{"formula": "cubic Y2O3", "sg": "Ia-3", "case": "Zn on Y's site", "xc": "r²SCAN", "remark": "the host may rearrange around Zn_Y(+1)", "(+/0) thermodynamic transition level above the valence band edge [eV]": 0.18}
{"formula": "scheelite-type CaMoO4", "sg": "I41/a", "case": "(101) surface, ending in CaO over O", "xc": "r²SCAN", "surface energy per unit area [J/m^2]": 0.7}
{"formula": "Ge0.929Si0.071O2", "sg": "P42/mnm", "case": "random alloy", "xc": "r²SCAN", "volume per atom [Å^3/atom]": 9}
{"formula": "normal spinel Ga2MnO4", "case": "(100) surface, terminated by half a layer of Mn over 2 O", "xc": "r2SCAN+U", "surface energy per unit area [J/m^2]": 1.3}
{"formula": "CuInTe2", "sg": "I-42d, no. 122", "case": "interstitial Cu (Cu_i)", "xc": "HSE06", "(+/0) thermodynamic transition level above the valence band edge [eV]": 1.02, "donor ionization energy (+/0) [eV]": 0.00}
{"formula": "AlO3Rh", "sg": "P63/mmc, no. 194", "case": "(0001) surface, terminated by half a layer of AlO over O, from the bulk band edges", "xc": "r²SCAN", "electron affinity χ [eV]": 3.8}
{"formula": "NRh2Zr6", "sg": "C2/m, no. 12", "case": "(001) surface, terminated by Zr over Rh", "xc": "r²SCAN", "Zr surface-atom displacement along the outward normal, referenced to the slab center [Å]": -0.26}
{"formula": "Ba2O10P2U", "sg": "C2/m, no. 12", "case": "(100) surface, terminated by O over Ba", "xc": "r²SCAN", "occupied surface-state energy relative to the VBM [eV]": 0.35, "isotropic part of the surface stress tensor (positive for tension) [N/m]": 0.3}